Relaxed structures from a DFT study of Al on Ir's site paired with one Ir vacancy in Al3Ir (P63/mmc)

They can include metastable forms and reference structures, such as a clean host or a free molecule. Learned potentials proposed many of the starting structures, and made any amorphous part.

A periodic cell (Al109Ir34), relaxed in r2SCAN:
143
Lattice="6.4076 -11.0984 0 -12.8153 0 0 0 0 -15.4911" pbc="T T T"
Al -4.234 -9.86 -14.866
Al -0.022 -9.869 -14.87
Al 4.285 -9.867 -14.881
Al -6.399 -6.184 -14.869
Al -2.125 -6.216 -14.858
Al 2.146 -6.174 -14.88
Al -8.541 -2.486 -14.879
Al -4.274 -2.483 -14.875
Al 0.021 -2.491 -14.881
Ir -6.397 -8.637 -13.556
Ir -2.128 -8.647 -13.556
Ir 2.142 -8.646 -13.556
Al -4.261 -7.413 -13.555
Al 0.01 -7.417 -13.557
Al 4.277 -7.413 -13.556
Ir 0.012 -4.953 -13.555
Ir -8.531 -4.948 -13.556
Ir -4.27 -4.948 -13.556
Al -6.401 -3.717 -13.556
Al -2.127 -3.724 -13.555
Al 2.145 -3.716 -13.556
Ir -6.405 -1.256 -13.556
Ir -2.131 -1.255 -13.556
Ir -10.666 -1.247 -13.556
Al -12.804 -0.011 -13.557
Al -8.534 -0.015 -13.555
Al -4.269 -0.013 -13.556
Al -2.124 -6.217 -12.252
Al -4.235 -9.861 -12.247
Al -0.022 -9.869 -12.242
Al 4.285 -9.868 -12.231
Al -6.4 -6.184 -12.244
Al 2.145 -6.175 -12.232
Al -8.541 -2.487 -12.233
Al -4.276 -2.482 -12.235
Al 0.021 -2.49 -12.231
Al -6.368 -8.639 -11.003
Al 2.112 -8.646 -11.001
Al -8.522 -4.958 -10.992
Al -4.248 -4.97 -11.012
Al -0.018 -4.985 -11.005
Al -10.655 -1.213 -11.007
Al -6.418 -1.229 -10.998
Al -2.133 -1.249 -11.006
Al -2.121 -8.646 -10.87
Ir -2.119 -6.131 -9.751
Ir -4.305 -9.894 -9.731
Ir 0.031 -9.903 -9.715
Ir 4.277 -9.878 -9.67
Al -8.53 -7.407 -9.695
Ir -6.376 -6.202 -9.708
Ir 2.126 -6.194 -9.669
Al -6.411 -3.73 -9.656
Al 2.145 -3.718 -9.749
Ir -8.534 -2.466 -9.671
Ir -4.272 -2.495 -9.682
Ir 0.005 -2.479 -9.668
Al -4.26 -0.027 -9.674
Al -0.004 -0.017 -9.697
Al -2.139 -11.074 -9.569
Al -4.209 -7.433 -9.564
Al -0.033 -7.436 -9.553
Al -2.124 -3.7 -9.648
Al 2.184 -8.653 -8.381
Al -6.402 -8.649 -8.378
Al -4.26 -4.921 -8.4
Al 0.053 -4.912 -8.382
Al -10.697 -1.297 -8.383
Al -6.396 -1.27 -8.378
Al -2.126 -1.23 -8.369
Al -8.585 -4.934 -8.339
Al -2.051 -8.702 -7.912
Al -4.301 -9.963 -7.193
Al 0.131 -9.95 -7.167
Al -6.384 -6.186 -7.152
Al -2.079 -6.113 -7.218
Al 4.28 -9.874 -7.129
Al 2.079 -6.244 -7.106
Al -4.27 -2.473 -7.137
Al -0.003 -2.469 -7.12
Al -8.546 -2.398 -7.106
Al -6.399 -11.074 -5.813
Al -2.109 -10.787 -5.81
Ir 2.175 -8.668 -5.81
Ir -6.283 -8.587 -5.811
Al -3.778 -7.719 -5.81
Al -0.248 -7.625 -5.812
Al -8.505 -7.416 -5.81
Al -4.254 -5.063 -5.812
Ir -8.549 -4.959 -5.81
Ir -0.018 -5.011 -5.811
Al -6.414 -3.682 -5.809
Al -2.133 -3.695 -5.797
Al 2.134 -3.735 -5.811
Ir -10.685 -1.24 -5.81
Ir -6.425 -1.196 -5.81
Ir -2.1 -1.218 -5.811
Al -4.235 -0.031 -5.809
Al 0.132 -9.949 -4.454
Al 4.282 -9.874 -4.491
Al -6.384 -6.185 -4.468
Al 2.079 -6.244 -4.515
Al -4.273 -2.469 -4.481
Al 0.001 -2.465 -4.499
Al -8.545 -2.399 -4.515
Al -4.303 -9.963 -4.43
Al -2.077 -6.119 -4.4
Al -2.053 -8.708 -3.708
Al -8.585 -4.935 -3.281
Al -2.126 -1.23 -3.252
Al 2.185 -8.653 -3.24
Al -6.401 -8.647 -3.244
Al -4.256 -4.918 -3.224
Al 0.053 -4.91 -3.239
Al -10.694 -1.296 -3.237
Al -6.397 -1.268 -3.242
Al -4.208 -7.431 -2.057
Al -0.033 -7.435 -2.069
Al -2.138 -11.075 -2.046
Ir 4.279 -9.877 -1.951
Ir 2.126 -6.194 -1.951
Al -6.41 -3.73 -1.968
Al -2.123 -3.698 -1.976
Ir 0.006 -2.477 -1.952
Ir -4.302 -9.892 -1.891
Ir 0.031 -9.902 -1.905
Al -8.53 -7.407 -1.925
Ir -6.376 -6.202 -1.914
Ir -2.119 -6.129 -1.867
Al 2.145 -3.718 -1.871
Ir -8.534 -2.466 -1.949
Ir -4.272 -2.493 -1.936
Al -4.259 -0.026 -1.948
Al -0.002 -0.016 -1.926
Al -2.12 -8.643 -0.751
Al -6.367 -8.639 -0.619
Al 2.111 -8.646 -0.62
Al -8.521 -4.958 -0.629
Al -4.248 -4.969 -0.61
Al -0.019 -4.986 -0.615
Al -10.657 -1.213 -0.613
Al -6.416 -1.23 -0.622
Al -2.133 -1.249 -0.615

A periodic cell (Al109Ir34), relaxed in r2SCAN:
143
Lattice="6.4076 -11.0984 0 -12.8153 0 0 0 0 -15.4911" pbc="T T T"
Al 4.354 -9.911 -14.963
Al -4.34 -9.898 -14.935
Al 0.024 -9.825 -14.867
Al 2.114 -6.203 -14.867
Al -0.004 -2.389 -14.935
Al -2.11 -6.179 -14.752
Al -6.408 -6.099 -14.837
Al -8.499 -2.49 -14.838
Al -4.328 -2.497 -14.837
Al 6.407 -11.097 -13.835
Al -2.139 -11.08 -13.598
Al 2.14 -11.091 -13.584
Ir -6.4 -8.582 -13.57
Ir 2.121 -8.622 -13.565
Al -4.27 -7.4 -13.587
Al 4.269 -7.404 -13.584
Al -2.132 -3.698 -13.588
Al 2.12 -3.704 -13.598
Ir -2.174 -1.262 -13.57
Ir -2.124 -8.613 -13.543
Al 0.005 -7.4 -13.473
Ir -0.009 -4.95 -13.544
Ir -8.551 -4.929 -13.529
Ir -4.27 -4.932 -13.503
Al -6.412 -3.695 -13.454
Ir -10.638 -1.256 -13.544
Ir -6.413 -1.226 -13.529
Al -4.315 -9.883 -12.29
Al 4.303 -9.881 -12.304
Al -0.004 -2.417 -12.29
Al -0.02 -9.913 -12.221
Al -6.384 -6.185 -12.236
Al 2.17 -6.123 -12.222
Al -4.241 -2.475 -12.236
Al -8.588 -2.439 -12.22
Al -2.215 -6.118 -12.147
Al -6.415 -8.636 -11.022
Al -2.165 -8.623 -10.996
Al 2.102 -8.611 -11.02
Al -8.474 -4.891 -10.978
Al -0.02 -4.91 -10.997
Al -6.408 -1.312 -10.978
Al -10.714 -1.211 -10.991
Al -2.134 -1.222 -11.022
Al -4.342 -4.891 -10.818
Al -6.407 -11.096 -9.655
Al 2.113 -11.055 -9.735
Ir 4.27 -9.863 -9.702
Ir -4.28 -9.841 -9.705
Ir -0.026 -9.829 -9.663
Al 4.224 -7.399 -9.735
Ir -6.49 -6.19 -9.725
Ir 2.093 -6.158 -9.664
Al -10.679 -3.69 -9.718
Ir -8.528 -2.473 -9.659
Ir -0.022 -2.468 -9.706
Ir -4.29 -2.381 -9.725
Al -8.55 -0.001 -9.717
Al -0.037 -7.376 -9.619
Al -4.313 -7.348 -9.623
Ir -2.165 -6.147 -9.612
Al -2.198 -3.686 -9.624
Al -6.37 -3.72 -9.458
Al -2.207 -8.656 -8.374
Al 2.172 -8.651 -8.371
Al -6.439 -8.582 -8.397
Al -0.012 -4.856 -8.375
Al -2.193 -1.229 -8.397
Al -8.641 -4.986 -8.348
Al -10.615 -1.268 -8.34
Al -6.409 -1.119 -8.348
Al -4.109 -5.024 -7.763
Al -6.44 -6.129 -7.151
Al -4.319 -2.454 -7.151
Al -4.365 -9.869 -7.128
Al 4.381 -9.927 -7.148
Al -0.028 -9.651 -7.093
Al 1.939 -6.246 -7.093
Al -8.397 -2.549 -7.066
Al -0.041 -2.382 -7.128
Al -1.878 -6.311 -7.031
Al 2.115 -11.074 -5.949
Ir -6.424 -8.595 -5.854
Al 4.242 -7.391 -5.95
Al -10.65 -3.704 -5.877
Ir -2.175 -1.236 -5.854
Al -8.523 -0.018 -5.877
Ir -2.135 -8.637 -5.835
Ir 2.111 -8.616 -5.816
Al -4.282 -7.134 -5.777
Ir -8.49 -4.934 -5.805
Ir 0.01 -4.926 -5.837
Al -2.368 -3.821 -5.777
Ir -6.379 -1.274 -5.805
Ir -10.648 -1.249 -5.834
Al -6.157 -3.842 -5.612
Al -12.804 -0.005 -5.508
Al -0.017 -7.386 -5.18
Al 4.106 -9.767 -4.569
Al -4.128 -9.704 -4.564
Al -0.065 -2.668 -4.564
Al 0.039 -10.031 -4.478
Al 2.302 -6.112 -4.478
Al -6.557 -6.426 -4.38
Al -2.261 -6.094 -4.353
Al -8.699 -2.374 -4.423
Al -4.12 -2.206 -4.381
Al -4.555 -4.768 -3.627
Al -6.433 -9.417 -3.339
Al -2.014 -8.649 -3.286
Al 2.106 -8.612 -3.263
Al 0.078 -5.028 -3.287
Al -11.338 -0.851 -3.346
Al -1.467 -0.817 -3.34
Al -8.445 -4.848 -3.235
Al -6.43 -1.357 -3.235
Al -4.393 -7.358 -2.554
Al -2.23 -3.613 -2.553
Al -8.475 -7.386 -2.061
Al 0.064 -7.434 -2.139
Al -10.65 -3.64 -2.08
Al -8.578 -0.052 -2.08
Al -4.247 -0.064 -2.062
Ir -4.231 -9.805 -1.971
Ir 4.221 -9.834 -1.976
Ir -0.031 -2.529 -1.972
Ir 0 -9.93 -1.924
Ir -6.406 -6.076 -1.855
Ir 2.194 -6.13 -1.924
Ir -8.494 -2.492 -1.876
Ir -4.347 -2.511 -1.855
Al -2.136 -6.165 -1.798
Al -6.425 -3.688 -1.798
Al 6.392 -11.088 -1.152
Al -6.308 -8.436 -0.731
Al -4.255 -4.941 -0.688
Al -2.255 -1.415 -0.731
Al -10.56 -1.3 -0.687
Al -2.159 -8.707 -0.623
Al 2.176 -8.654 -0.648
Al -8.594 -4.952 -0.603
Al 0.055 -4.872 -0.624
Al -6.414 -1.177 -0.603

A periodic cell (Al109Ir34), relaxed in r2SCAN:
143
Lattice="6.4076 -11.0984 0 -12.8153 0 0 0 0 -15.4911" pbc="T T T"
Al -4.27 -2.652 -15.473
Al -4.27 -9.906 -14.867
Al -0.095 -9.807 -14.89
Al 4.37 -9.807 -14.89
Al 2.138 -6.24 -14.898
Al -6.464 -6.117 -14.864
Al -2.075 -6.117 -14.863
Al -8.515 -2.415 -14.841
Al -0.025 -2.415 -14.841
Al -4.27 -0.043 -13.78
Ir -6.389 -8.591 -13.575
Ir -2.151 -8.591 -13.575
Ir 2.138 -8.648 -13.579
Al -4.27 -7.356 -13.62
Ir -4.27 -4.899 -13.626
Al -10.678 -3.699 -13.583
Al -6.385 -3.639 -13.615
Al -2.155 -3.639 -13.614
Al -6.381 -11.058 -13.503
Al -2.159 -11.058 -13.503
Al 0.008 -7.394 -13.52
Al 4.267 -7.394 -13.52
Ir -8.527 -4.914 -13.532
Ir -0.013 -4.914 -13.532
Ir -10.678 -1.23 -13.536
Ir -6.469 -1.175 -13.512
Ir -2.07 -1.175 -13.512
Al -4.27 -2.385 -12.42
Al 0.071 -9.905 -12.26
Al 4.204 -9.905 -12.26
Al -4.27 -9.825 -12.218
Al -6.414 -6.137 -12.242
Al -2.126 -6.137 -12.242
Al 2.138 -6.125 -12.247
Al -8.55 -2.462 -12.216
Al 0.01 -2.462 -12.216
Al -4.27 -4.84 -11.091
Al -6.459 -8.64 -11.016
Al -2.081 -8.64 -11.016
Al 2.138 -8.58 -11.018
Al -6.412 -1.264 -11.002
Al -2.128 -1.264 -11.002
Al -8.581 -4.905 -10.948
Al 0.041 -4.904 -10.948
Al -10.678 -1.268 -10.934
Al 2.138 -11.093 -9.784
Al -4.27 -7.404 -9.765
Ir 0 -9.857 -9.709
Ir 4.275 -9.857 -9.709
Ir -4.27 -9.848 -9.673
Ir -6.385 -6.167 -9.695
Ir -2.156 -6.167 -9.695
Ir 2.138 -6.213 -9.693
Al -6.407 -3.702 -9.65
Al -2.133 -3.702 -9.65
Ir -4.27 -2.468 -9.735
Ir -8.496 -2.448 -9.668
Ir -0.044 -2.448 -9.668
Al -12.806 0 -9.654
Al -8.549 0 -9.654
Al -8.529 -7.387 -9.64
Al -0.011 -7.387 -9.64
Al -10.677 -3.698 -9.403
Al -4.27 -4.962 -8.486
Al 2.138 -8.682 -8.4
Al -6.362 -8.633 -8.371
Al -2.178 -8.633 -8.371
Al -6.35 -1.2 -8.4
Al -2.19 -1.2 -8.4
Al -8.606 -4.891 -8.303
Al 0.066 -4.891 -8.303
Al -10.678 -1.326 -8.275
Al -4.27 -9.91 -7.099
Al -0.042 -9.832 -7.143
Al 4.317 -9.832 -7.143
Al 2.138 -6.303 -7.059
Al -6.484 -6.184 -7.123
Al -2.056 -6.183 -7.123
Al -4.27 -2.485 -7.059
Al -8.324 -2.454 -7.016
Al -0.216 -2.454 -7.016
Al -10.678 -3.681 -6.596
Al 2.138 -11.078 -5.947
Ir 2.138 -8.689 -5.87
Al -4.27 -4.932 -5.949
Ir -6.329 -1.19 -5.892
Ir -2.212 -1.191 -5.891
Ir -6.464 -8.665 -5.823
Ir -2.076 -8.664 -5.823
Ir -8.471 -4.938 -5.775
Ir -0.069 -4.937 -5.775
Ir -10.678 -1.174 -5.771
Al 0.066 -7.395 -5.667
Al 4.209 -7.395 -5.667
Al -8.498 -0.053 -5.686
Al -0.043 -0.053 -5.686
Al -4.27 -7.472 -5.605
Al -6.432 -3.574 -5.196
Al -2.108 -3.575 -5.196
Al 0.122 -9.908 -4.511
Al 4.153 -9.909 -4.511
Al -4.27 -9.83 -4.484
Al -6.363 -6.28 -4.461
Al -2.178 -6.281 -4.461
Al 2.138 -5.403 -4.4
Al -9.236 -2.837 -4.408
Al 0.696 -2.837 -4.408
Al -4.27 -2.14 -4.12
Al -4.269 -4.791 -3.393
Al -6.706 -1.235 -3.366
Al -1.834 -1.236 -3.366
Al -6.532 -8.748 -3.269
Al -2.008 -8.749 -3.269
Al 2.138 -8.451 -3.324
Al -8.333 -4.976 -3.182
Al -0.207 -4.977 -3.182
Al -10.678 -1.041 -3.178
Al -4.27 -7.379 -2.566
Al 2.138 -3.712 -2.238
Al -4.27 -0.288 -2.135
Al -6.183 -3.559 -1.968
Al -2.357 -3.56 -1.968
Ir 0.025 -9.912 -1.942
Ir 4.25 -9.911 -1.942
Ir -4.27 -9.837 -1.931
Al 0.01 -7.426 -1.87
Al 4.266 -7.426 -1.87
Ir -6.413 -6.17 -1.911
Ir -2.127 -6.171 -1.911
Ir 2.138 -6.201 -1.912
Ir -8.518 -2.435 -1.893
Ir -0.022 -2.435 -1.893
Al -6.397 -11.069 -1.798
Al -2.143 -11.069 -1.797
Al 2.138 -8.801 -0.681
Al -6.236 -8.502 -0.654
Al -2.304 -8.502 -0.654
Al -4.27 -5.23 -0.715
Al -8.593 -4.855 -0.618
Al 0.053 -4.855 -0.618
Al -10.678 -1.358 -0.599
Al -6.391 -1.187 -0.596
Al -2.148 -1.187 -0.596

A periodic cell (Al109Ir34), relaxed in r2SCAN:
143
Lattice="6.4076 -11.0984 0 -12.8153 0 0 0 0 -15.4911" pbc="T T T"
Al -4.271 -9.875 -14.885
Al -0.006 -9.897 -14.901
Al 4.288 -9.874 -14.937
Al -2.144 -6.161 -14.882
Al -6.403 -6.145 -14.875
Al 2.163 -6.143 -14.9
Al -8.531 -2.474 -14.879
Al -4.288 -2.479 -14.873
Al 0.009 -2.463 -14.885
Al -2.134 -11.093 -13.569
Al 2.142 -11.095 -13.593
Al 6.404 -11.096 -13.564
Ir -6.396 -8.626 -13.568
Ir -2.131 -8.62 -13.574
Ir 2.139 -8.632 -13.577
Al -4.27 -7.399 -13.592
Al 0.012 -7.404 -13.604
Al 4.274 -7.405 -13.593
Ir -8.538 -4.931 -13.568
Ir -4.268 -4.935 -13.606
Ir -0.008 -4.941 -13.573
Al -6.405 -3.7 -13.55
Al -2.135 -3.7 -13.591
Al 2.133 -3.703 -13.568
Ir -6.406 -1.238 -13.568
Ir -2.137 -1.246 -13.567
Ir -10.676 -1.235 -13.546
Al -4.273 -9.873 -12.253
Al 0.011 -9.873 -12.264
Al 4.265 -9.861 -12.273
Al -6.437 -6.19 -12.26
Al 2.148 -6.171 -12.264
Al 0.006 -2.461 -12.253
Al -4.265 -2.427 -12.258
Al -2.126 -6.171 -12.234
Al -8.562 -2.455 -12.244
Al -4.307 -4.912 -11.075
Al -6.413 -8.657 -11.016
Al -2.126 -8.648 -11.018
Al 2.125 -8.626 -11.022
Al -8.543 -4.915 -11.006
Al 0.018 -4.932 -11.017
Al -10.689 -1.227 -10.978
Al -6.423 -1.241 -11.005
Al -2.117 -1.216 -11.015
Al -2.144 -11.09 -9.681
Ir 0 -9.854 -9.711
Ir 4.277 -9.869 -9.702
Ir -4.277 -9.846 -9.707
Al -8.542 -7.399 -9.727
Al -4.279 -7.395 -9.71
Al -0.009 -7.393 -9.674
Ir -6.406 -6.152 -9.725
Ir -2.148 -6.158 -9.668
Ir 2.127 -6.171 -9.711
Al -2.143 -3.694 -9.709
Al 2.125 -3.696 -9.681
Ir -8.554 -2.46 -9.689
Ir -4.283 -2.475 -9.722
Ir -0.018 -2.471 -9.706
Al -12.804 -0.006 -9.666
Al -4.271 -0.002 -9.726
Al -6.431 -3.686 -9.635
Al -4.245 -4.949 -8.491
Al -6.411 -8.616 -8.379
Al -2.164 -8.588 -8.393
Al 2.155 -8.642 -8.388
Al -8.609 -4.995 -8.361
Al -0.052 -4.929 -8.392
Al -2.151 -1.238 -8.378
Al -6.387 -1.145 -8.361
Al -10.66 -1.244 -8.307
Al 4.286 -9.872 -7.16
Al -4.272 -9.761 -7.117
Al -0.013 -9.69 -7.128
Al -6.413 -6.161 -7.132
Al 1.978 -6.24 -7.127
Al -8.379 -2.562 -7.121
Al -4.278 -2.464 -7.13
Al -0.089 -2.517 -7.117
Al -2.039 -6.221 -6.892
Al -4.277 -4.931 -5.989
Al 2.12 -11.071 -5.886
Ir -2.137 -8.739 -5.901
Al 4.24 -7.398 -5.886
Ir 0.092 -4.876 -5.9
Al -10.621 -3.689 -5.908
Al -8.523 -0.054 -5.91
Ir -6.414 -8.62 -5.832
Ir 2.108 -8.615 -5.835
Ir -8.511 -4.944 -5.835
Ir -6.381 -1.254 -5.835
Ir -10.68 -1.232 -5.777
Ir -2.149 -1.232 -5.831
Al -12.81 -0.002 -5.839
Al -4.141 -7.385 -5.254
Al -2.083 -3.818 -5.257
Al -6.419 -3.692 -5.258
Al -0.161 -7.305 -5.234
Al 4.24 -9.846 -4.555
Al -4.225 -9.947 -4.497
Al -0.009 -9.898 -4.512
Al 2.16 -6.14 -4.511
Al 0.092 -2.463 -4.498
Al -8.623 -2.418 -4.48
Al -6.499 -6.281 -4.439
Al -4.217 -2.33 -4.438
Al -2.122 -8.537 -3.41
Al -0.077 -4.988 -3.41
Al -4.31 -4.912 -3.435
Al -6.45 -8.756 -3.286
Al 2.166 -8.648 -3.305
Al -8.568 -4.933 -3.283
Al -6.418 -1.209 -3.282
Al -2.053 -1.132 -3.285
Al -10.703 -1.22 -3.216
Al -4.331 -7.414 -2.381
Al -2.156 -3.64 -2.382
Al 0.048 -7.424 -2.328
Al -6.404 -3.7 -2.284
Al -2.132 -11.085 -1.982
Al 2.145 -11.095 -1.954
Ir 4.283 -9.87 -1.986
Al -8.537 -7.406 -1.958
Al -2.154 -6.155 -2.002
Al 2.126 -3.71 -1.983
Ir -4.279 -9.893 -1.925
Ir 0.009 -9.896 -1.933
Ir -6.435 -6.171 -1.888
Ir 2.171 -6.158 -1.932
Ir -8.568 -2.452 -1.937
Ir -4.282 -2.434 -1.886
Ir 0.018 -2.449 -1.925
Al 0.001 -0.002 -1.82
Al -6.342 -8.564 -0.651
Al -2.134 -8.649 -0.69
Al 2.081 -8.598 -0.662
Al -8.491 -4.902 -0.657
Al -4.338 -4.892 -0.733
Al 0.016 -4.927 -0.689
Al -6.408 -1.292 -0.656
Al -10.646 -1.253 -0.606
Al -2.163 -1.323 -0.649

A periodic cell (Al109Ir34), relaxed in r2SCAN:
143
Lattice="6.4076 -11.0984 0 -12.8153 0 0 0 0 -15.4911" pbc="T T T"
Al -2.079 -6.08 -15.185
Al -4.286 -9.91 -14.874
Al 4.321 -9.817 -14.87
Al -6.473 -6.196 -14.886
Al 2.191 -6.203 -14.853
Al -8.554 -2.332 -14.901
Al -0.035 -9.896 -14.847
Al -4.193 -2.481 -14.813
Al -0.069 -2.482 -14.803
Al -2.148 -11.08 -13.739
Al -4.25 -7.37 -13.653
Ir -6.391 -8.61 -13.554
Al -0.006 -7.39 -13.565
Ir -8.541 -4.948 -13.555
Al -10.669 -3.698 -13.588
Al -6.425 -3.686 -13.581
Ir -10.735 -1.246 -13.553
Al 2.149 -11.079 -13.536
Al 6.395 -11.08 -13.519
Ir -2.134 -8.602 -13.459
Ir 2.143 -8.613 -13.498
Al -8.533 -7.402 -13.47
Ir -4.299 -4.907 -13.481
Ir 0.012 -4.928 -13.505
Al -2.139 -3.718 -13.477
Ir -6.365 -1.235 -13.512
Ir -2.135 -1.238 -13.489
Al -2.167 -6.198 -12.313
Al -8.538 -2.412 -12.258
Al -0.046 -9.869 -12.21
Al 4.248 -9.875 -12.197
Al -4.221 -9.815 -12.248
Al -6.354 -6.15 -12.247
Al 2.119 -6.153 -12.21
Al -4.304 -2.454 -12.188
Al 0.018 -2.459 -12.187
Al -6.409 -8.625 -11.006
Al -0.078 -4.982 -10.984
Al -8.496 -4.928 -11.005
Al -4.244 -4.921 -10.961
Al -10.671 -1.154 -11.004
Al 2.098 -8.651 -10.923
Al -2.117 -8.595 -10.932
Al -6.393 -1.2 -10.924
Al -2.166 -1.232 -10.93
Al -10.691 -3.677 -9.841
Ir -4.274 -9.908 -9.685
Ir -6.458 -6.121 -9.71
Ir -2.109 -6.146 -9.692
Ir 2.12 -6.121 -9.662
Ir -8.566 -2.462 -9.686
Ir -0.043 -9.825 -9.635
Ir 4.309 -9.826 -9.631
Al -4.294 -7.398 -9.592
Al 4.239 -7.37 -9.638
Al -6.419 -3.669 -9.591
Al -2.128 -3.695 -9.565
Ir -4.265 -2.508 -9.63
Ir -0.002 -2.456 -9.636
Al -8.538 0 -9.582
Al -0.007 -0.001 -9.623
Al 0.007 -7.38 -9.534
Al 2.145 -11.091 -9.435
Al -6.419 -8.598 -8.399
Al -4.273 -5.028 -8.357
Al -8.68 -4.847 -8.35
Al 0.122 -4.801 -8.379
Al -10.714 -1.359 -8.362
Al 2.171 -8.75 -8.264
Al -2.262 -8.568 -8.303
Al -2.171 -1.195 -8.295
Al -6.259 -1.146 -8.264
Al -6.624 -6.098 -7.165
Al -4.448 -10.113 -7.108
Al 2.058 -6.276 -7.101
Al -1.885 -6.007 -7.059
Al -8.45 -2.304 -7.126
Al 4.45 -9.861 -6.963
Al -0.141 -9.69 -6.967
Al -4.138 -2.648 -6.992
Al -0.091 -2.376 -6.979
Al -4.375 -7.46 -6.836
Al -4.293 -0.005 -6.564
Al -10.585 -3.648 -5.983
Ir -6.363 -8.549 -5.876
Ir 0.165 -4.863 -5.892
Al -4.114 -5.138 -5.787
Ir -8.479 -4.946 -5.773
Ir -2.216 -1.291 -5.772
Ir -10.661 -1.199 -5.802
Ir -6.475 -1.218 -5.763
Ir 2.064 -8.582 -5.739
Al 4.249 -7.466 -5.654
Al -6.282 -3.692 -5.668
Al -2.296 -8.35 -5.65
Al -2.147 -10.99 -5.472
Al 6.274 -11.043 -5.271
Al -0.015 -7.271 -5.302
Al -1.959 -3.711 -5.32
Al -4.462 -9.597 -4.465
Al -6.352 -6.259 -4.498
Al 2.24 -5.998 -4.49
Al -8.555 -2.607 -4.538
Al 0.785 -10.272 -4.355
Al 3.544 -10.317 -4.3
Al 0.398 -2.323 -4.301
Al -4.46 -1.703 -4.28
Ir -2.125 -6.02 -4.114
Al -6.683 -8.694 -3.327
Al 0.051 -4.862 -3.347
Al -4.351 -4.74 -3.297
Al -10.015 -0.753 -3.303
Al -7.209 -0.779 -3.258
Al -2.061 -9.399 -3.24
Al -8.441 -4.973 -3.2
Al -2.049 -1.626 -3.214
Al 2.048 -8.369 -3.123
Al 0.024 -0.049 -2.353
Al -3.817 -7.185 -2.272
Al -4.25 -0.038 -2.158
Al -0.502 -7.18 -2.119
Al -10.678 -3.611 -2.08
Al -6.369 -3.607 -2.018
Ir -4.239 -9.755 -1.901
Ir 0.005 -9.78 -1.866
Ir 4.273 -9.793 -1.871
Ir -6.341 -6.114 -1.947
Ir 2.133 -6.087 -1.923
Al -2.12 -4.264 -1.926
Ir -8.529 -2.479 -1.921
Al -8.528 -7.349 -1.807
Ir -4.13 -2.591 -1.84
Ir -0.097 -2.599 -1.836
Al -8.561 -0.013 -1.073
Al -6.292 -8.633 -0.711
Al -10.906 -1.271 -0.702
Al -6.199 -1.259 -0.677
Al 2.081 -8.692 -0.585
Al -4.363 -4.938 -0.565
Al 0.161 -4.902 -0.592
Al -8.572 -4.821 -0.602
Al -2.11 -1.192 -0.638
Al -2.168 -8.573 -0.548
